Calculated properties

Calculations on SnGaTe (No. 166) with r2SCAN+rVV10 yield a shear modulus of 16 GPa and a Young's modulus of 40 GPa.